Simulation summary

Compound & Symmetry & Theory & ΔEf [eV per atom] \\
\hline
ordered Mg0.5Zn0.5S & P-4m2, #115 & HSE06 & -1.26 \\
CaO6V2 & C2/m, #12 & r2SCAN & -2.80 \\
ordered Ga0.5Al0.5BO3 & P2/c, #13 & r2SCAN & -2.65 \\
Al6O12W & R-3, #148 & HSE06 & -2.90 \\